Calculated properties

| Compound | Functional | Remark | log₁₀[k_∞(100 °C)/(cm³ molec⁻¹ s⁻¹)] | log₁₀[k_∞(200 °C)/(cm³ molec⁻¹ s⁻¹)] | log₁₀[k_∞(300 °C)/(cm³ molec⁻¹ s⁻¹)] | log₁₀[k_∞(400 °C)/(cm³ molec⁻¹ s⁻¹)] |
|---|---|---|---|---|---|---|
| gas-phase abstraction reaction of Br atoms with Ga(CH3)3 to give Ga(CH2)(CH3)2 and HBr | transition-state theory with Eckart tunneling on r2SCAN-D4//ωB97X-D3(BJ) | the pair may be trapped as a complex | -13.6 | -12.9 | -12.5 | -12.1 |
| SiH2(CH3)(N(CH3)2)(g) + H2(g) → SiH3N(CH3)2(g) + CH4(g) | transition-state theory with Eckart tunneling on CCSD(T)//ωB97X-D3(BJ) | the same calculation in ωB97M-V missed its lab check on rates | -50.7 | -42.8 | -37.6 | -33.8 |
| the gas-phase protolysis Pt(MeCp)(CH3)3 + CH3CH2OH → Pt(CH3CH2O)(MeCp)(CH3)2 + CH4 | transition-state theory with Eckart tunneling on ωB97M-V//ωB97X-D3(BJ) | this method missed its lab check on rates | -39.8 | -34.7 | -31.3 | -28.8 |
| reaction of HfF4 with HBr to form HfBrF3 and HF in the gas phase | transition-state theory with Eckart tunneling on PBE0-D3(BJ)//ωB97X-D3(BJ) | the same calculation in ωB97M-V missed its lab check on rates | -14.2 | -13.9 | -13.6 | -13.5 |
| the gas-phase protolysis SiCl4 + CH3C(O)OH → SiCl3OC(CH3)(O) + HCl | transition-state theory with Eckart tunneling on PBE0-D3(BJ)//ωB97X-D3(BJ) | the same calculation in ωB97M-V missed its lab check on rates; part of the path wasn't followed, so the barrier may be higher | -22.4 | -20.8 | -19.8 | -19.0 |
| formation of CoCl and SiCl4 from CoCl2 and SiCl3 via gas-phase abstraction | transition-state theory with Eckart tunneling on r2SCAN-D4//ωB97X-D3(BJ) | not checked against measurements; in ωB97M-V at 300 °C it's limited by collisions, so only an upper bound; overstated, as the saddle lies below the reactants | -9.6 | -9.5 | -9.5 | -9.5 |
| gas-phase MoOCl3 + (CH3)2NNH2 ⟶ MoO(CH3N(CH3)NH)Cl2 + HCl | transition-state theory with Eckart tunneling on PBE0-D3(BJ)//ωB97X-D3(BJ) | the same calculation in ωB97M-V missed its lab check on rates; overstated, as the saddle lies below the reactants | -12.2 | -13.0 | -13.5 | -13.8 |
| gas-phase ligand exchange ScCl3 + Si(CH3)3(N(CH3)2) → Sc(N(CH3)2)Cl2 + SiCl(CH3)3 | transition-state theory with Eckart tunneling on PW6B95-D3(BJ)//ωB97X-D3(BJ) | not checked against measurements; overstated, as the saddle lies below the reactants; the pair may be trapped as a complex | -17.2 | -17.0 | -16.9 | -16.7 |
| metathesis reaction NiCl2 + SiH(CH3)3 → NiHCl + SiCl(CH3)3 in the gas phase | transition-state theory with Eckart tunneling on ωB97M-V//ωB97X-D3(BJ) | not checked against measurements | -18.5 | -17.5 | -16.8 | -16.3 |
| metathesis reaction SiBr4 + BCl3 → SiBr3Cl + BBrCl2 in the gas phase | transition-state theory with Eckart tunneling on CCSD(T)//ωB97X-D3(BJ) | not checked against measurements; its basis overbinds saddles with such heavy atoms, so the barrier is probably too low | -35.3 | -30.9 | -28.0 | -25.9 |
| gas-phase reaction of Sn(N(CH3)2)4 with CH3 to form Sn(CH3NCH2)(N(CH3)2)3 and CH4 | transition-state theory with Eckart tunneling on ωB97M-V//ωB97X-D3(BJ) | - | -16.7 | -15.9 | -15.3 | -14.8 |
| reaction of MoO2(CH3O)Br with CH3OH to form MoO2(CH3O)2 and HBr in the gas phase | transition-state theory with Eckart tunneling on PBE0-D3(BJ)//ωB97X-D3(BJ) | the same calculation in ωB97M-V missed its lab check on rates | -18.4 | -17.6 | -17.1 | -16.7 |